Calculated properties

[DFT-PBE] Co7Ge6Hf4 (space group Im-3m), V_Hf[0], 34-atom cell: electronic DOS in a window of about ±0.4 eV centered on the Fermi energy = 0.492 states/eV per atom
[rVV10] Si8Ta3Ti5 (space group Pmm2): electronic DOS in a window of about ±0.4 eV centered on the Fermi energy = 0.595 states/eV per atom
[DFT-r2SCAN] Ag4Li3Zn (space group Im-3m): electronic DOS in a window of about ±0.4 eV centered on the Fermi energy = 0.287 states/eV per atom
[PBE+D3(BJ)] S4TaW (space group P-6m2), under +1% of biaxial strain in the (0001) plane (remark: doubtful: the average over energy may be far from the value at the Fermi level itself, and can even change the other way): electronic DOS in a window of about ±0.4 eV centered on the Fermi energy = 0.330 states/eV per atom
[DFT-r2SCAN] CsO6Te2 (space group R-3m), As_Te (site 1 of 2), 1 in 8: electronic DOS in a window of about ±0.4 eV centered on the Fermi energy = 0.070 states/eV per atom
[DFT-r2SCAN] MoNb2S8W (space group Pmm2): electronic DOS in a window of about ±0.4 eV centered on the Fermi energy = 0.398 states/eV per atom
[DFT-r2SCAN] NbO8Ti2V (space group Cmm2): electronic DOS in a window of about ±0.4 eV centered on the Fermi energy = 0.315 states/eV per atom, electron spin polarization in an energy window around E_F = 86.09 %, max. atomic spin moment m_s = 1.585 Bohr magnetons
[DFT-PBE] Li6CdTl5 (space group P3m1), Zn substituting for Tl (site 5 of 5), 1 in 15: electronic DOS in a window of about ±0.4 eV centered on the Fermi energy = 0.352 states/eV per atom
[DFT-PBE] C4As3PTe2, sheet: electronic DOS in a window of about ±0.4 eV centered on the Fermi energy = 0.232 states/eV per atom
[DFT-PBEsol] MgNi2Ga (space group Fm-3m), In substituting for Mg, 1 in 8: electronic DOS in a window of about ±0.4 eV centered on the Fermi energy = 0.570 states/eV per atom
[DFT-PBE] HfSi8Ti3 (space group C222): electronic DOS in a window of about ±0.4 eV centered on the Fermi energy = 0.332 states/eV per atom
[DFT-PBEsol] CHf2N2Ti (space group P3m1): electronic DOS in a window of about ±0.4 eV centered on the Fermi energy = 0.304 states/eV per atom
[DFT (LDA)] Al2Ga4N5P (space group P3m1), V_N[0] (site 3 of 5), 36-atom cell: electronic DOS in a window of about ±0.4 eV centered on the Fermi energy = 0.121 states/eV per atom
[rev-vdW-DF2] Ge2SiSn (space group R3m): electronic DOS in a window of about ±0.4 eV centered on the Fermi energy = 0.084 states/eV per atom
[DFT-PBEsol] half-Heusler CoMnTe, Fe_Co, 1 in 8: electronic DOS in a window of about ±0.4 eV centered on the Fermi energy = 0.456 states/eV per atom, electron spin polarization in an energy window around E_F = 95.57 %, M_tot per cell = 31 Bohr magnetons, max. atomic spin moment m_s = 3.423 Bohr magnetons
[DFT-r2SCAN] L12 Cu3Ag (space group Pm-3m), neutral Ag vacancy, 32-atom cell: electronic DOS in a window of about ±0.4 eV centered on the Fermi energy = 0.294 states/eV per atom
[r2SCAN+SOC] GeSn3 (space group P2/m), Ga_Sn (next to 1 Ge and 3 Sn), 4.17% Ga: electronic DOS in a window of about ±0.4 eV centered on the Fermi energy = 0.121 states/eV per atom
[DFT-PBE] Si4TiZr (space group F222), As_Si (next to 9 Si, 2 Ti and 3 Zr), 25% As: electronic DOS in a window of about ±0.4 eV centered on the Fermi energy = 0.331 states/eV per atom
[DFT-PBEsol] CSi3 (space group P-4m2): electronic DOS in a window of about ±0.4 eV centered on the Fermi energy = 0.134 states/eV per atom
[DFT (LDA)] BaCsSb4 (space group Pm): electronic DOS in a window of about ±0.4 eV centered on the Fermi energy = 0.355 states/eV per atom
[DFT-PBEsol] Heusler Co2MnSi (space group Fm-3m): electronic DOS in a window of about ±0.4 eV centered on the Fermi energy = 0.386 states/eV per atom, electron spin polarization in an energy window around E_F = 57.78 %, max. atomic spin moment m_s = 2.934 Bohr magnetons; vs lab value: ordered moment 3.6 μB (L21, for Mn)
[DFT-PBE] CGeSi2 (space group R3m), P_Ge, 25% P: electronic DOS in a window of about ±0.4 eV centered on the Fermi energy = 0.206 states/eV per atom
[DFT-PBEsol] Cl3PSc2 (space group P4/mmm), Hf_Sc, 1 in 8: electronic DOS in a window of about ±0.4 eV centered on the Fermi energy = 0.268 states/eV per atom
[DFT-PBE] Ge3Si2C (space group P3m1), Al substituting for Ge (next to 3 Ge and 1 Si), 1 in 12: electronic DOS in a window of about ±0.4 eV centered on the Fermi energy = 0.124 states/eV per atom
[DFT-PBEsol] MoAlB (space group C2/c), Zn substituting for Al, 1 in 10: electronic DOS in a window of about ±0.4 eV centered on the Fermi energy = 0.224 states/eV per atom
[DFT-r2SCAN] Ba3KRbSr3 (space group Pm): electronic DOS in a window of about ±0.4 eV centered on the Fermi energy = 1.354 states/eV per atom, ΔE_mix vs. P-6m2 RbKBa6 and P-6m2 RbKSr6 = -1.581 meV atom⁻¹
[DFT (LDA)] LaFe4P12 (space group Im-3) (remark: doubtful): electronic DOS in a window of about ±0.4 eV centered on the Fermi energy = 0.301 states/eV per atom
[DFT-PBEsol] GeMoSi3W (space group P4mm), W_Ge[0], 24-atom cell: electronic DOS in a window of about ±0.4 eV centered on the Fermi energy = 0.314 states/eV per atom
[rev-vdW-DF2] MoSe2Te2Ti (space group P3m1), P_Se (next to 3 Ti), 1 in 8: electronic DOS in a window of about ±0.4 eV centered on the Fermi energy = 0.412 states/eV per atom
[DFT-PBEsol] SnGeSi (space group Pmm2): electronic DOS in a window of about ±0.4 eV centered on the Fermi energy = 0.109 states/eV per atom
[DFT-PBE] MgTiB4 (space group Immm): electronic DOS in a window of about ±0.4 eV centered on the Fermi energy = 0.257 states/eV per atom, G_Hill = 183.4 GPa, Young's modulus E in the Hill approximation = 419.9 GPa, frequency of the highest optical mode at Γ in the computed cell = 813.5 cm-1, polarization-averaged intraband plasma energy = 4.487 eV, ⟨ρλ⟩ (orientational average) = 12.87 10⁻¹⁶ Ω m²
[DFT-PBE] CoNi3Si8 (space group Cmmm), Si_i[0], 24-atom cell: electronic DOS in a window of about ±0.4 eV centered on the Fermi energy = 0.292 states/eV per atom